Calculations on LiAsP2O7 (P21/c) with r²SCAN yield a mass per unit volume of 2.55 g/cm^3, an energy relative to competing phases of 57 meV atom⁻¹ and a cohesive energy (E_coh) of 4.91 eV/atom.